Computed values

Formula & Space group & Method & zz component of the As electric-field-gradient tensor in its principal axis system [×10²¹ V/m²] & Asymmetry parameter of the electric field gradient at As & Magnitude of the As quadrupole coupling constant [MHz] & As NQR frequency ν_NQR (highest line) [MHz] & zz component of the S electric-field-gradient tensor in its principal axis system [×10²¹ V/m²] & Asymmetry parameter of the electric field gradient at S \\
\hline
ScAsS & P4/nmm & r2SCAN & -26.2 & 0.00 & 197 & 98.7 & -2.75 & 0.00 \\